First-principles data

- Ga$_3$AlP$_2$As$_2$ (space group Cm), (010)-oriented surface, 5.9 Å thick film: DFT-PBEsol valence band maximum below the vacuum level 5.29 eV
- AuAlSe$_2$ (space group Pmn2$_1$), two-dimensional structure, layer number N = 1: PBE+D3(BJ) (remark: doubtful) conduction band minimum below the vacuum level 4.45 eV
- Mn2CoNiP2 (space group Pmn21): MACE-MPA-0 (machine-learned potential) Voigt–Reuss–Hill shear modulus 90.42 GPa, polycrystalline Young's modulus (Hill) 220.2 GPa, Poisson's ratio (Hill) 0.218, longitudinal acoustic velocity (polycrystalline average) 5.953 km s⁻¹, transverse wave speed c$_T$ in a polycrystalline solid 3.576 km s⁻¹, Θ$_D$ (elastic) 524.3 K
- Mg4SSe3 (space group R3m), Sb substituting for Se (site 1 of 3), 1 in 12: DFT (LDA) (remark: doubtful: the moment doesn't fit the electron count, so bands are partly filled on this k-mesh) total spin magnetic moment of the cell 0.775 Bohr magnetons, maximum spin magnetic moment on a single atom 0.211 Bohr magnetons
- InGaSeTe (space group Cm), two-dimensional structure, 2-layer-thick film: PET-OMat-S+D3(BJ) (machine-learned potential) cleavage energy E$_{cl}$ 0.28 J/m²
- Ga2SeS (space group P-6m2), neutral Se vacancy, 32-atom cell, from the pure elements: PBEsol+D3(BJ) (remark: doubtful: it includes the strain energy of another functional's geometry) formation energy 2.94 eV
- AgPAsI (space group Pmm2), (110)-oriented surface, 5.5 Å thick film: PBE+D3(BJ) valence band maximum below the vacuum level 4.75 eV
- rammelsbergite (NiAs$_2$) (space group Pnnm), (001)-oriented surface, 3.6 Å thick film: DFT-PBEsol workfunction 5.14 eV
- O3-type NaCrS$_2$ (space group R-3m), (11-20)-oriented surface, 8.8 Å thick film: r2SCAN+rVV10 (remark: doubtful: it includes the strain energy of another functional's geometry) γ$_{surf}$ 1.12 J/m²
- carobbiite (KF), (001)-oriented surface, 21.2 Å thick film: HSE06@PBE calculated E$_g$^dir 7.179 eV; vs experimental value: bulk KF (rocksalt, Fm-3m): band gap 10.7 eV
- VMnP (space group P4/nmm), (100)-oriented surface, 3.5 Å thick film: DFT-PBE avg. NN distance r$_{NN}$ 2.386 Å, geometric slab thickness excluding atomic radii 2.089 Å, smallest interatomic separation 2.382 Å
- In2BPAs2 (space group I-4m2), Fe substituting for B, 1 in 5: DFT-PBE (remark: doubtful: the moment doesn't fit the electron count, so bands are partly filled on this k-mesh) total spin magnetic moment of the cell 3.159 Bohr magnetons, maximum spin magnetic moment on a single atom 2.657 Bohr magnetons
- GaSe, neutral vacancy on the Ga sublattice in a sheet, 32-site supercell: DFT-HSE06 calculated widest DOS gap near the Fermi level E$_F$ 1.585 eV, total spin magnetic moment of the cell 1 Bohr magnetons, maximum spin magnetic moment on a single atom 0.144 Bohr magnetons
- Ta$_3$Nb$_3$C$_4$N$_2$ (space group Pm): DFT-r2SCAN E$_{form}$ -0.63 eV/atom
- WCo (space group P-6m2), (11-20)-oriented surface, 8.1 Å thick film: DFT-r2SCAN (remark: doubtful: it includes the strain energy of another functional's geometry) γ$_{surf}$ 2.66 J/m²
- HfMoCN (space group P3m1): DFT-PBE (remark: doubtful: it includes the strain energy of another functional's geometry) E$_{form}$ -0.62 eV/atom
- AuNiPdSn (space group P3m1), (11-20)-oriented surface, 4.0 Å thick film: DFT-PBEsol avg. NN distance r$_{NN}$ 2.510 Å, geometric slab thickness excluding atomic radii 2.496 Å, smallest interatomic separation 2.496 Å
- TaW2N3 (space group P-62m), (10-10) surface, 17.3 Å film: DFT-PBEsol avg. NN distance r$_{NN}$ 2.151 Å, geometric slab thickness excluding atomic radii 15.62 Å, smallest interatomic separation 2.033 Å
- SrCa$_6$Pb (space group P4/mmm), neutral Pb interstitial, pure-element reservoirs, 32-atom supercell: PET-OMat-S (machine-learned potential) formation energy -0.76 eV
- A15 Nb3Sn (space group Pm-3n), neutral Nb vacancy, 32-atom cell: DFT-r2SCAN avg. 1NN radial relaxation around the defect (+ outward, − inward) 0.021 Å, maximum atomic displacement in the host lattice 0.065 Å
- Co$_4$NiSi$_{10}$ (space group C2/m): DFT (LDA) density of states within about 0.4 eV of the Fermi energy 0.264 states/eV per atom
- SnSSe (space group P2/m), P incorporated on the Se sublattice, substituted fraction x = 1/8: r2SCAN+D3(BJ) total spin magnetic moment of the cell 1 Bohr magnetons, maximum spin magnetic moment on a single atom 0.366 Bohr magnetons
- MgIr2Si (space group Fm-3m): DFT-r2SCAN lattice constant a 5.981 Å
- tetragonal InGaAl2N4 (space group P-42m), neutral V_{In}, 32 atoms/cell: DFT (LDA) calculated widest DOS gap near the Fermi level E$_F$ 1.247 eV, calculated electronic gap between occupied and empty levels 0.459 eV